1. HfTa$_{3}$Nb$_{2}$Au$_{2}$ (I4mm, #107): r²SCAN ρ 14.87 g/cm³, average distance from each atom to its closest neighbor 2.829 Å, a 4.791 Å, lattice constant c 12.66 Å, mean nearest-neighbour (NN) distance of tantalum for a coordination number of 14 3.057 Å, mean nearest-neighbour (NN) distance of hafnium for a coordination number of 14 3.076 Å
2. NaBrF2 (P63/mmc), at 4 GPa: GGA-PBEsol (remark: without LO-TO splitting) highest-frequency Γ mode without LO–TO splitting 551 cm^-1
3. Hg$_{2}$SeTe (Pmm2, #25): BEEF-vdW volume 35 A^3/atom
4. RbNCO (R3m, #160): HSE computed E$_{g}$^dir 5.868 eV
5. W$_{2}$Co$_{3}$Cu (R$\bar{3}$m, #166): HSE (remark: doubtful: the cells may be in different spin or electronic states, so their differences needn't come from the stated change) volume 13 A^3/atom
6. ScIn$_{3}$GaN$_{5}$ (R3m, #160), -2.25% biaxial strain in the (0001) plane: HSE volume 14 A^3/atom
7. GaN (P4$_{2}$/mnm, #136), at 4 GPa: r²SCAN volumetric strain -2.056 %
8. Mg$_{4}$TiAg (P4/mmm, #123): GGA-PBEsol (remark: without LO-TO splitting) highest-frequency Γ mode without LO–TO splitting 263 cm^-1